First-principles data

Compound & System & Method & Remark & Infrared intensity (per cell, field normal to the surface) [km/mol] \\
\hline
clean Si(001)-2×1 & band of the rock of SiH2 bonded to Cl and Si (mixed with the motion of the slab's own bonds; one mode per cell) at the reacting site after the step SiH3Cl(g) → SiH2Cl* + H* (at the two atoms of one dimer (bare Si and bare Si)), 2.4 nm² cell & r2SCAN+rVV10 & not checked against measurements; the product may have lower forms & 2.2 \\
(0001) surface of β-Si₃N₄ bearing 6.0 NH₂ and 6.0 NH per square nanometer & band of the antisymmetric N-H stretch of weakly hydrogen-bonded NH2 bonded to Si (5 modes per cell) at the reacting site before the step N-MoF5* + N2H4 → N-MoF4(NHNH2)* + HF (earlier: MoF6 binds at N-H and loses F as HF; one surface proton had also moved), A_cell = 1.5 nm² & rev-vdW-DF2 & not checked against measurements & 13 \\